Simulation summary

With r²SCAN+rVV10, we obtain for the (213̄0)-oriented 180° domain wall in ZnO with the wurtzite structure (an IDB* with a kink every 2½ cells, whose step moves those kinks, at -3% biaxial strain across the polar axis) a mean Zn bond length in the bulk-like region of a domain of 1.948 Å, an average length of the bonds formed by Zn at the domain boundary of 1.943 Å and an average bond distance around Zn in the transition state of domain-wall migration of 1.941 Å.